Calculated properties

Crystal & System & Method & Remark & Result \\
\hline
PH$_3$ on clean amorphous Al$_2$O$_3$ & adsorbed without dissociation, 0.90/nm² & RPBE-D3//r²SCAN+rVV10 & not checked against measurements; one small patch, and a learned potential made the glass & adsorption energy E$_{ads}$ (negative = exothermic) -0.76 eV \\
Al(dmap)I2 adsorbed on Al-terminated NiAl(100) & dmap: 1-dimethylamino-2-propoxide & RPBE//rev-vdW-DF2 & the same calculation in rev-vdW-DF2 missed its lab check; some starts fell apart, so it may be short-lived & E$_{ads}$ (negative if bound) -1.19 eV; E$_f$ relative to solid Al and gas-phase CH$_4$, H$_2$O, NH$_3$, HI and H$_2$ molecules 1.18 eV \\
N2H4 adsorbed on Mo(321) precovered with 9.0 CO per nm² & 1.11 nm² cell & optB88-vdW//rev-vdW-DF2 & the same calculation in rev-vdW-DF2 missed its lab check on clean surfaces; the layer rearranges into a lower form than its reference; the layer has a lower arrangement that the search missed; the search may have missed a lower arrangement of the layer & E$_{ads}$ (negative if bound) -2.36 eV \\
CH$_3$CH$_2$OH* on tmm-precovered Ru(0001) (2.9 tmm/nm²) & 1.02 nm² cell, tmm: trimethylenemethane & rev-vdW-DF2 & this method missed its lab check on clean surfaces & E$_{ads}$ (negative if bound) -0.32 eV \\
HBr adsorbed on InP(100)-(2×2), ending in P dimers with one H each & coverage 0.72 per nm², intact & HSE06-D3//r²SCAN+rVV10 & not checked against measurements; at best metastable, as a reacted form is lower in r2SCAN+rVV10 & adsorption energy E$_{ads}$ (negative = exothermic) -0.53 eV \\
Al(C2H5)3 adsorbed on Al/Rh-terminated RhAl(110) precovered with 15.8 Rh per nm² & 1.01 nm² cell & RPBE//rev-vdW-DF2 & the same calculation in rev-vdW-DF2 missed its lab check on clean surfaces; an adsorbed state may be short-lived; it may split as it lands & E$_{ads}$ (negative if bound) -1.20 eV; change in adsorption energy relative to the clean surface (positive = weaker binding) -1.04 eV \\
Co(acac)3 adsorbed on Co/Si-terminated CoSi(100) precovered with 14.1 Si per nm² & 1.56 nm² cell, acac: acetylacetonate & RPBE//rev-vdW-DF2 & the same calculation in rev-vdW-DF2 missed its lab check on clean surfaces; the surface itself rearranges & E$_{ads}$ (negative if bound) 1.86 eV; change in adsorption energy relative to the clean surface (positive = weaker binding) 1.07 eV \\
C$_2$H$_6$ on the rutile SnO$_2$ (110) surface, bare & adsorbed without dissociation, 0.78/nm² & ωB97M-V//r²SCAN+rVV10 & depends on the slab's thickness & adsorption energy E$_{ads}$ (negative = exothermic) -0.61 eV \\
Ru(acac)2(CO)2 adsorbed on Al-terminated RuAl(100) precovered with 1.9 CH3CH(CH2)CH3 per nm² & 1.61 nm² cell, acac: acetylacetonate & rev-vdW-DF2 & this method missed its lab check on clean surfaces & E$_{ads}$ (negative if bound) -4.40 eV; change in adsorption energy relative to the clean surface (positive = weaker binding) 0.11 eV \\
SiH3(NMe2) adsorbed on hydroxylated MgO(111), with 13.1 bridging OH per nm² & adsorbed without dissociation, 1.09/nm² & HSE06-D3//r²SCAN+rVV10 & not checked against measurements & adsorption energy E$_{ads}$ (negative = exothermic) -0.60 eV \\
further Cl atom added to Rh(211) with an existing Cl coverage of 5.6 atoms nm⁻² & surface cell area 1.07 nm² & rev-vdW-DF2 & this method missed its lab check on clean surfaces & E$_{ads}$ (negative if bound) -2.93 eV; change in adsorption energy relative to the clean surface (positive = weaker binding) 0.95 eV \\
dicobalt hexacarbonyl tert-butylacetylene adsorbed on hydroxylated hexagonal La2O3(0001), with 10.0 OH per nm² & adsorbed without dissociation, 0.83/nm² & ωB97M-V//r²SCAN+rVV10 & not checked against measurements; one of several forms of this termination; the surface is metastable, as it has a lower form; a bond of the surface opens & adsorption energy E$_{ads}$ (negative = exothermic) -1.51 eV \\
adsorbed NH$_3$ on Ir(211) with preadsorbed F at 14.6 atoms/nm² & surface cell area 1.09 nm² & rev-vdW-DF2 & this method missed its lab check on clean surfaces; the layer has a lower arrangement that the search missed & E$_{ads}$ (negative if bound) -2.81 eV \\
Al(C2H5)3 adsorbed on Al-terminated θ-CuAl2(001) precovered with 6.2 I per nm² & 1.46 nm² cell & rev-vdW-DF2 & this method missed its lab check on clean surfaces & E$_{ads}$ (negative if bound) -0.64 eV \\
BMe3 adsorbed on bare monoclinic ZrO2(-111) & adsorbed without dissociation, 0.75/nm² & HSE06-D3//r²SCAN+rVV10 & not checked against measurements & adsorption energy E$_{ads}$ (negative = exothermic) -1.58 eV \\
Si$_2$H$_6$ on Si-terminated NiSi$_2$(111) with 1.7 preadsorbed PF$_3$ per nm² & surface cell area 1.15 nm² & RPBE//rev-vdW-DF2 & the same calculation in rev-vdW-DF2 missed its lab check on clean surfaces & E$_{ads}$ (negative if bound) 0.20 eV; change in adsorption energy relative to the clean surface (positive = weaker binding) 0.00 eV \\
ZnEt2 adsorbed on GaN(10-10), with one OH on each top Ga and one H on each top N & adsorbed without dissociation, 1.01/nm² & HSE06-D3//r²SCAN+rVV10 & not checked against measurements & adsorption energy E$_{ads}$ (negative = exothermic) -0.99 eV \\
Co(EtCp)2 adsorbed on Co/Si-terminated CoSi2(110) & - & rev-vdW-DF2 & this method missed its lab check & E$_{ads}$ (negative if bound) -1.75 eV; formation energy relative to Co(s), CH$_4$(g) and H$_2$(g) 12.78 eV \\
TaCl$_5$ on the rutile TiO$_2$ (110) surface, bare & adsorbed without dissociation, 0.87/nm² & HSE06-D3//r²SCAN+rVV10 & not checked against measurements; depends on the slab's thickness; at best metastable, as a reacted form is lower in r2SCAN+rVV10 & adsorption energy E$_{ads}$ (negative = exothermic) -1.15 eV \\
GaEt3 adsorbed on bare β-Si3N4(0001) & coverage 0.67 per nm², intact & HSE06-D3//r²SCAN+rVV10 & not checked against measurements; partly dissociated, with a bond stretched by over 18%; the surface is metastable, as it has a lower form; at best metastable, as a reacted form is lower in r2SCAN+rVV10 & adsorption energy E$_{ads}$ (negative = exothermic) -3.88 eV \\
WCl5 adsorbed on bare α-quartz SiO2(0001), closed by siloxane bridges & coverage 0.70 per nm², intact & RPBE-D3//r²SCAN+rVV10 & not checked against measurements & adsorption energy E$_{ads}$ (negative = exothermic) -0.49 eV \\
SiCl$_4$ adsorbed on Si-terminated IrSi(011) (b < a < c) precovered with 7.6 Si nm⁻² & surface cell area 1.57 nm² & r²SCAN+rVV10//rev-vdW-DF2 & the same calculation in rev-vdW-DF2 missed its lab check on clean surfaces & E$_{ads}$ (negative if bound) -0.45 eV; change in adsorption energy relative to the clean surface (positive = weaker binding) 0.08 eV \\
Al(CH3CH(CH2)CH3)3 adsorbed on Al/Sc-terminated Al3Sc(111) precovered with 2.0 (MeCp) per nm² & 2.03 nm² cell & optB88-vdW//rev-vdW-DF2 & the same calculation in rev-vdW-DF2 missed its lab check on clean surfaces & E$_{ads}$ (negative if bound) -1.65 eV \\
iPrOH adsorbed on bare monoclinic HfO2(001) & adsorbed without dissociation, 0.95/nm² & rev-vdW-DF2//r²SCAN+rVV10 & the surface is metastable, as it has a lower form; at best metastable, as a reacted form is lower in r2SCAN+rVV10; a bond of the surface opens & adsorption energy E$_{ads}$ (negative = exothermic) -2.03 eV \\